Simulation summary

| Compound | Space group | Theory | Calculated band gap [eV] |
|---|---|---|---|
| Mo2Nb2InO6 | No. 127 | DFT (r2SCAN) | 0.00 |
| LuScFe3Co | R3m | DFT (r2SCAN) | 0.00 |